crystal & space group & case & experiment & functional & result \\
\hline
Ga7AlSb8 & Pmm2 & neutral Al-on-Ga antisite (site 3 of 5), 32-atom cell & - & HSE06 & calculated max. energy gap near E$_{F}$ 0.953 eV; calculated HOMO-LUMO gap 0.953 eV \\
Sn$_{3}$Pb$_{5}$SeTe$_{7}$ & No. 160 & - & - & SCAN+rVV10 & calculated max. energy gap near E$_{F}$ 0.519 eV; calculated HOMO-LUMO gap 0.519 eV \\
Al$_{7}$As$_{3}$Sb$_{4}$ & No. 160 & - & - & HSE03 & calculated max. energy gap near E$_{F}$ 0.968 eV; calculated HOMO-LUMO gap 0.968 eV \\
Al$_{2}$Sc$_{2}$Y$_{3}$N$_{7}$ & No. 12 & O substituting for N (next to 3 Al and 3 Y), site fraction 1/21 & - & MS-B86bl & calculated max. energy gap near E$_{F}$ 0.375 eV; calculated HOMO-LUMO gap 0.000 eV \\
BiCa$_{2}$Na$_{3}$O$_{6}$ & No. 70 & neutral Ca interstitial, calculated in a cell of 24 atoms & - & r2SCAN & calculated max. energy gap near E$_{F}$ 2.642 eV; calculated HOMO-LUMO gap 0.820 eV \\
As$_{2}$S$_{5}$ & No. 15 & - & As2S5 (amorphous): optical gap 2.2 eV (optical absorption edge) & AK13 & calculated max. energy gap near E$_{F}$ 1.807 eV; calculated HOMO-LUMO gap 1.807 eV \\
Al5Sb3Te3 & Pm & P substituting for Te (2-fold site), 1 in 9 & - & HSE06 & calculated max. energy gap near E$_{F}$ 1.228 eV; calculated HOMO-LUMO gap 1.228 eV; total spin moment per cell 1 μ_B; largest local spin magnetic moment μ$_{spin}$ 0.430 μ_B \\
MnTlSbI$_{6}$ & No. 149 & neutral Li interstitial defect, calculated in a cell of 27 atoms & - & SCAN0 & calculated max. energy gap near E$_{F}$ 2.502 eV; total spin moment per cell 16 μ_B; largest local spin magnetic moment μ$_{spin}$ 4.586 μ_B \\